Calculations on Fe₃NiP₂ [No. 26] with r2SCAN yield an elastic shear modulus of 98 GPa and a modulus of elasticity in tension of 256 GPa.
With r2SCAN, we obtain for ZrNbGa [No. 139] an elastic shear modulus of 49 GPa and a modulus of elasticity in tension of 131 GPa.
With r2SCAN, we obtain for LiLa₂ReO₆ [No. 14] an elastic shear modulus of 51 GPa and a modulus of elasticity in tension of 132 GPa.
Calculations on Fe₅Co₄ [No. 139] with r2SCAN yield an elastic shear modulus of 112 GPa and a modulus of elasticity in tension of 282 GPa.